Computed values

Compound; Symmetry; System; Method; Result
W2Ta3Ni; P4/mmm; applied [001]–[100] shear of +2.25%; HSE06; calculated electronic band gap 0.00 eV
PdCu2Ag; P4/mmm; -; OFR2; V/N 13.5 Å³ per atom